Computed values

Crystal  Space group  Method  Mean atomic volume [Å³/atom]
trigonal ReV2S2Se4  P3m1  r²SCAN+rVV10  20.3